Calculated properties

asymmetric 69° (-7 -1 -4)/(-1 -2 3) boundary in a θ-CuAl2 bicrystal | RPBE (remark: not checked against measurements; a lower structure may exist) | grain boundary energy: 0.37 J/m²
the Σ99 (771)[1-10] symmetric tilt grain boundary in rock-salt TiN | PBEsol (remark: not checked against measurements; a lower structure may exist) | grain boundary energy: 1.902 J/m²